First-principles data

crystal	space group	functional	remark	bulk modulus [GPa]
Rb$_{2}$AuI	P4/mmm, no. 123	BEEF-vdW	-	11
LaAg$_{3}$Si$_{2}$	Cmmm, no. 65	DFT (PBEsol)	-	103
Cd$_{3}$HgS$_{3}$Se	Pm, no. 6	SevenNet-l3i5 (machine-learned potential)	-	51
TiY$_{3}$N$_{4}$	Pm, no. 6	HSE06 hybrid DFT	-	140
Hf2TaMoC4	I4/mmm	DFT (PBEsol)	-	296
Ta$_{3}$NbAs$_{4}$O$_{4}$	P1, no. 1	MACE-MPA-0 (machine-learned potential)	-	121
CdMg3STe3	R3m	PET-MAD-S 1.6 (machine-learned potential)	-	41
Li2Ga2SeTe3	C2	SevenNet-l3i5 (machine-learned potential)	-	28
CoPtNi	Imm2, no. 44	PET-OMat-S (machine-learned potential)	-	171
PtZn$_{2}$Si	P6$_{3}$/mmc, no. 194	DFT (PBEsol)	-	148
NaAgH$_{3}$	I4/mmm, no. 139	HSE06 hybrid DFT	-	39
Ag$_{2}$HSeI	P2$_{1}$/m, no. 11	DFT (PBEsol)	-	19
Pd$_{3}$AgCu$_{2}$	P4/mmm, no. 123	DFT (PBEsol)	-	172
Bi$_{4}$P$_{2}$Se$_{3}$	P$\bar{3}$m1, no. 164	DFT-LDA	-	55
Ag$_{8}$Ga	I4/mmm, no. 139	SevenNet-l3i5 (machine-learned potential)	-	86
HfNbTa$_{2}$C$_{4}$	P2/m, no. 10	DFT (PBEsol)	-	314
LaHgSi	P63/mmc	DFT (PBEsol)	-	82
ordered K$_{0.5}$Rb$_{0.5}$Au	P4/mmm, no. 123	DFT (PBEsol)	-	18
MgZnSn$_{2}$As$_{4}$	I$\bar{4}$, no. 82	DFT (PBEsol)	-	56
HfAuIn	F$\bar{4}$3m, no. 216	DFT (PBEsol)	-	126
TiTaNbAl$_{9}$	Fmm2, no. 42	MACE-MPA-0 (machine-learned potential)	-	150
Ag2CdSnS2Se2	Fmm2	PET-OMAD-S (machine-learned potential)	-	55
NbAu$_{3}$	P4/mmm, no. 123	DFT (PBEsol)	-	184
Ba$_{2}$HFCl$_{2}$	P$\bar{4}$m2, no. 115	HSE12	-	40
In$_{5}$Al$_{2}$Sb$_{3}$As$_{4}$	R3m, no. 160	PET-OMAD-S (machine-learned potential)	-	50
GePtO$_{4}$	P2/m, no. 10	MACE-MPA-0 (machine-learned potential)	doubtful	177
Cs$_{2}$NaIrO$_{6}$	Fm$\bar{3}$m, no. 225	MACE-MPA-0+D3(BJ) (machine-learned potential)	-	40
V$_{2}$W$_{3}$C$_{5}$	Amm2, no. 38	DFT (PBEsol)	-	357
LiYSe2	P-3m1	PET-OMAD-S+D3(BJ) (machine-learned potential)	-	46
Zn3HgSe2STe	Pm	Stillinger-Weber (force field)	-	72
MnRhPtZn	F-43m	DFT (PBEsol)	-	204
BeCdGe2As4	I-4	PET-OMat-S (machine-learned potential)	-	59